Calculated properties

- HfZrTi2Ge2Si6 (space group C2): MS2 calculated band-gap energy 0.00 eV
- VNi2Ag (space group P4/mmm), on the lattice of VPd2Ag: HISS D(E) averaged from about 0.2 eV below to about 0.2 eV above E_F 0.649 states/eV per atom, Fermi-surface average of v_F 4.405 10⁵ m/s
- In3GaSe2S2 (space group R3m), +3% uniaxial strain along [11-20], other dimensions held: HSE06+D3(BJ) calculated band-gap energy 1.23 eV
- AlN, under +0.75% shear between [0001] and [1-100]: r2SCANh calculated direct gap E_g,dir 5.708 eV, strain-induced change in total energy 0.226 meV per atom, stress in shear 0.953 GPa [experiment: unstrained AlN (P63mc): band gap 5.9 eV]